DFT results

IGZO (R3m), yttrium dopant on a zinc site (Y_Zn), ordered approximant, net defect charge +1 e, 1×10²⁶ defects/m³, e-ph scattering omitted; r2SCAN + T-matrix and Boltzmann transport (remark: this method missed its lab check on dopants that give free carriers; the real, disordered material conducts heat much less well); mean phonon-defect scattering rate from the mass change alone (1.5 THz) 0.087 ns⁻¹